First-principles data

Calculations on a Ga atom (with a share of the trapped electrons; neighbours O at 1.85, 1.96 and 2.06 Å; nearest metal Zn at 2.41 Å; 1.71 Å from the defect) at an O vacancy (charge 0; the missing O was bonded to 2 Ga and 1 Zn; nearest metals Ga at 1.7 Å, Ga at 1.8 Å, Zn at 1.9 Å, Zn at 2.9 Å and Zn at 3.6 Å) in a-InGaZnO4 (low density, 5.24 g/cc) with HSE06 ΔSCF on r2SCAN geometries (remark: not checked against measurements; a learned potential made the glass) yield a ΔE_B(Ga 2p) with respect to the pristine-film Ga average of -0.53 eV.